HCOOH adsorbed on Rh(111) | r2SCAN+rVV10//rev-vdW-DF2 (remark: the same calculation in rev-vdW-DF2 missed its lab check on binding energies; some starts fell apart, so it may be short-lived; the slab's lower magnetic state isn't used) | harmonic ΔG_ads at 200 °C, 10 Pa: 0.26 eV | harmonic ΔG_ads at 300 °C, 10 Pa: 0.51 eV | harmonic ΔG_ads at 400 °C, 10 Pa: 0.75 eV